Crystal	Space group	Method	Remark	Energy of mixing from CaZn2Al2 and CaZn2Sn2 in the I4/mmm structure [meV/atom]
CaZn2AlSn	No. 22	rev-vdW-DF2	doubtful: it includes the strain energy of another functional's geometry	10.99